{"formula": "gaseous Ir(PH2)F5", "xc": "r2SCAN-D4//ωB97X-D3(BJ)", "remark": "spin-contaminated; a ground state's spin is unsure; a species has a lower, rearranged form; strong spin-orbit coupling is left out", "energy of the quartet relative to the doublet [kJ/mol]": -6.1}
{"formula": "gaseous Ru(CH3O)2F3", "xc": "ωB97M-V//ωB97X-D3(BJ)", "remark": "a ground state's spin is unsure", "energy of the quartet relative to the doublet [kJ/mol]": 5.0}